DFT results

Crystal; Symmetry; Functional; Remark; Result; experiment
TlNiPaS3; No. 63; r²SCAN; -; average volume per atom 23.1 Å³ per atom; -
LiCdIn2Cl5; Cmc21; r²SCAN+rVV10; -; "average Bader volume of Li 3.6 Å^3; average Bader volume of Cd 16.1 Å^3; average Bader volume of In 28.7 Å^3; average Bader volume of Cl 30.7 Å^3"; -
KYB12; Fm-3m; r²SCAN; -; "imaginary part of the interband dielectric function at 0.5 eV 0.01; imaginary part of the interband dielectric function at 0.75 eV 0.02; imaginary part of the interband dielectric function at 1 eV 0.04; imaginary part of the interband dielectric function at 1.25 eV 0.07; imaginary part of the interband dielectric function at 1.5 eV 0.12; imaginary part of the interband dielectric function at 2 eV 0.91"; -
YNiIO6; No. 149; r²SCAN; -; formation energy per atom -1.60 eV per atom; -
SmMg2H7; P41212; HSE06; 4f levels left out; calculated energy band gap 3.27 eV; -
BaSbS2F; No. 129; r²SCAN; -; "occupation n_3p per S atom 4.8; S 3p-band center vs. VBM (occupied states) -2.26 eV; occupation n_2p per F atom 5.8; F 2p-band center vs. VBM (occupied states) -4.45 eV"; -
YPd2Au4; No. 139; r²SCAN; -; ρ × λ (worst axis) 23.9 ×10⁻¹⁶ Ω m²; -
Ag2SeO4; Fddd; r²SCAN; -; CBM effective mass 0.37 m_0; -
SrPdBr5; No. 15; r²SCAN+rVV10; -; "Vzz(Sr) 6.39 ×10²¹ V/m²; asymmetry parameter of the electric field gradient at Sr 0.35; magnitude of CQ(Sr) 47.1 MHz; position of the highest-frequency peak in the strontium NQR spectrum 7.78 MHz"; -
CoBPO4(OH)2; No. 152; r²SCAN+U; -; "elastic stiffness constant C11 160 GPa; elastic stiffness constant C12 63.4 GPa; elastic stiffness constant C13 67.9 GPa; elastic stiffness constant C33 203 GPa; elastic stiffness constant C44 41.0 GPa; elastic stiffness constant C14 -1.2 GPa"; -
MnWO4; Cmcm; HSE06; -; calculated energy band gap 4.63 eV; -
PaNp2S6; No. 71; r²SCAN; -; "occupation n_3p per S atom 4.4; DOS-weighted average of E − EF over occupied S 3p states -3.13 eV"; -
CuRe2(NH3)4O8; No. 2; r²SCAN+rVV10; -; "ΔE_hull 11 meV atom⁻¹; atomization energy per atom 4.28 eV per atom; ρ_calc 3.83 g/cm3; E_form (SOC) -0.936 eV per atom"; -
CsScNpS5; No. 63; r²SCAN+rVV10; -; "average Bader volume of Cs 34.9 Å^3; average Bader volume of Sc 10.2 Å^3; average Bader volume of Np 18.1 Å^3; average Bader volume of S 28.2 Å^3"; -
Pd3Te4; R-3m; HSE06; -; calculated energy band gap 0.00 eV; Pd1.5Te2 (alloy): band gap = 0 eV (a metal, no gap)
TiGeSi; No. 63; r²SCAN; -; "real part of the dielectric constant at a wavelength of 633 nm 14; optical dielectric constant (imaginary part, 633 nm) 24"; -
Sr2Ir3PdGe4; No. 115; r²SCAN; -; "magnitude of CQ(Pd) 128 MHz; position of the highest-frequency peak in the palladium NQR spectrum 38.5 MHz"; -
InVTe3; No. 11; r²SCAN+rVV10; -; maximum sphere-projected spin moment 2.06 μ_B; -
Cs2Sr2IrO6; No. 12; HSE06; -; calculated min. direct gap 2.34 eV; -
CaVF6; No. 12; r²SCAN+U; -; "TC 0.78 K; magnetic transition temperature from mean-field theory (MFT) 1.0 K; Weiss temperature 1.0 K; width of the magnon spectrum 0.90 meV; spin-wave stiffness coefficient 2.6 meV Å²; exchange stiffness coefficient 0.01 pJ/m"; -
TaNb14Sb; P4/mmm; r²SCAN; -; average imaginary part of the interband relative permittivity (800–2500 nm) 53; -
RbKSiSeS2; No. 12; r²SCAN+rVV10; -; "nearest-neighbour bond length d(Si–S) 2.07 Å; nearest-neighbour bond length d(Si–Se) 2.22 Å; nearest-neighbour bond length d(K–S) 3.18 Å; nearest-neighbour bond length d(Rb–S) 3.34 Å"; -
Cs2Ce2TeS3; No. 156; r²SCAN+rVV10; -; "effective mass of conduction electrons within the a–b plane 1.9 m_0; electron effective mass along the c axis 1.9 m_0"; -
NiAuSn4; No. 14; r²SCAN; -; "imaginary part of the interband dielectric function at 0.5 eV 90; imaginary part of the interband dielectric function at 0.75 eV 85; imaginary part of the interband dielectric function at 1 eV 63; imaginary part of the interband dielectric function at 1.25 eV 48; imaginary part of the interband dielectric function at 1.5 eV 41; imaginary part of the interband dielectric function at 2 eV 31"; -
C24H27N3O8SZn; No. 1; HSE06; -; "calculated min. direct gap 3.52 eV; calculated band gap in the presence of spin-orbit coupling 3.50 eV"; -
LaPt2GaGe; P4/nmm; r²SCAN; -; "occupation n_4s per Ga atom 1.1; DOS-weighted average of E − EF over occupied Ga 4s states -6.63 eV; occupation n_4p per Ga atom 2.1; DOS-weighted average of E − EF over occupied Ga 4p states -3.15 eV; occupation n_4s per Ge atom 1.4; DOS-weighted average of E − EF over occupied Ge 4s states -9.31 eV"; -
Li2ScGaBr6; R3; r²SCAN+rVV10; -; energy separation between the two highest valence bands 1.14 eV; -
β-KBiSe2; -; r²SCAN+rVV10; -; "m*_DOS (electrons) 0.31 m_0; effective DOS Nc (T = 300 K) 4.3e+18 cm^-3; splitting between the lowest and second-lowest conduction bands 1.25 eV; effective mass of a hole (m*h) 1.5 m_0; mdh* 11 m_0; valence band effective density of states Nv at 300 K 8.6e+20 cm^-3"; -
Ba2NiSn6; P-3m1; r²SCAN; -; "imaginary part of the interband dielectric function at 3 eV 16; imaginary part of the interband dielectric function at 5 eV 6.2"; -
Fe8RuS8; No. 225; r²SCAN; -; formation energy per atom -0.49 eV per atom; -
FeScIrO6; P-31c; HSE06; -; calculated min. direct gap 1.52 eV; -
Ba7Ag4Au; No. 8; r²SCAN; -; "N_5d(EF) of Ba in states/(eV·Ba atom) 0.78; N_4d(EF) of Ag in states/(eV·Ag atom) 0.017; N_5d(EF) of Au in states/(eV·Au atom) 0.021"; -